When the (110) surface of PaRu3C (Pm-3m) is calculated with r²SCAN+rVV10, the work function is 3.93 eV.
We ran ensemble Monte Carlo (on r²SCAN's valleys corrected by HSE06) on Cd$_{2}$YLiTe$_{4}$ (P3m1, no. 156) (bands: hse06, direction: fastest, kelvin: 300, field: 100, length: 50) (remark: still rising where the simulation ends) and found that its electron peak velocity v$_{peak}$ is 0.65 10⁷ cm/s.
When Zn$_{3}$Cu$_{2}$O$_{5}$ (I$\bar{4}$m2, no. 119) (temperature: 300) is calculated with Boltzmann equation in the hybrid HSE06, the mean frequency-normalised phonon linewidth at 300 K from HSE06 Boltzmann transport is 1.05 % and the κ$_{C}$/(κ$_{P}$ + κ$_{C}$) at 300 K (phonon BTE, HSE06) is 1.19 %.
We ran r²SCANh on Al$_{5}$Ga$_{2}$P$_{5}$S$_{3}$ (Pmc2$_{1}$, no. 26) and found that its ε$_{s}$ is 8.7.
When HfOs$_{2}$Si (Fm$\bar{3}$m, no. 225) (temperature: 900, bands: hse06, carriers: holes, doping: 19) is calculated with r²SCAN's bands fitted to HSE06's (without spin-orbit coupling), the HSE06 band gap of the band structure used is 1.12 eV.
When PtTiO4 (P21/m) is calculated with r2SCAN meta-GGA, the net spin moment is 0.00 μ_B/atom.
When CuNiDySi$_{2}$ (I$\bar{4}$m2, no. 119) is calculated with r2SCAN meta-GGA, the shear modulus is 78 GPa and the Young's modulus E is 196 GPa.
We ran PBE0, of the electrons alone, at long wavelengths on LuZn3Hf3F21 (P4212) and found that its double refraction is 0.001 and its n is 1.407.
We ran HSE06 hybrid DFT on GeB$_{2}$O$_{5}$ (C2, no. 5) (temperature: 300) and found that its BTE-calculated κ$_{latt}$ in the direction of easiest heat flow at 300 K (DFT-HSE06) is 35.12 W m-1 K-1, its direction-averaged LTC in the isotopically pure limit at 300 K (phonon BTE at the HSE06 level) is 30.63 W m-1 K-1, its four-phonon scattering fraction for heat-carrying phonons at 300 K (BTE, HSE06) is 7.1 %, its phonon MFP at 50% of cumulative κ$_{L}$ at 300 K from the HSE06 Boltzmann transport equation is 146.4 nm, its 300 K lattice thermal conductivity (LTC) along a from the Peierls–Boltzmann equation using HSE06 is 33.62 W m-1 K-1 and its κ$_{ph}$,b (300 K, HSE06 BTE) is 19.92 W m-1 K-1.
When a (110)-oriented SrLiO surface (P4/nmm, no. 129) is calculated with r2SCAN meta-GGA, the work function is 2.20 eV.
When ordered Ga₀.₅Al₀.₅SiAs (P3m1, #156) is calculated with r2SCAN meta-GGA, the ΔH$_{f}$ is -0.31 eV per atom.
We ran r2SCAN meta-GGA on Ti2NbB6 (P6/mmm) and found that its ΔH$_{f}$ is -1.02 eV per atom.
We ran r²SCAN+rVV10 on TaC (P6$_{3}$/mmc, no. 194) and found that its theoretical density is 14.39 g/cm3, its energy above the lowest-energy combination of other phases is 20 meV/atom, its cohesive energy per atom is 8.73 eV per atom and its density of states at the Fermi level is 0.25 per eV per atom. When TaC (B1, Fm-3m) is measured, the cohesive energy is 1635 kJ/mol. When TaC (fcc, Fm-3m) is measured, the density is 14.5 g/cm³.
We ran HSE06 hybrid DFT on ZnAs (P2$_{1}$/c, no. 14) and found that its computed minimum vertical gap between the valence and conduction bands is 0.90 eV, its theoretical density is 5.60 g/cm3 and its energy above the lowest-energy combination of other phases is 28 meV/atom.
We ran HSE06 hybrid DFT on Ge6S7 (Cmcm) and found that its computed minimum vertical gap between the valence and conduction bands is 1.58 eV and its computed electronic band gap E$_{g}$ with SOC included is 1.49 eV.
We ran r²SCAN+rVV10 on CsRuC$_{3}$N$_{3}$ (I$\bar{4}$3m, no. 217) and found that its scattering efficiency S of the strongest band at Raman shifts from 1800 to 2800 cm⁻¹ is 3016.7 10⁻⁹ per cm and steradian.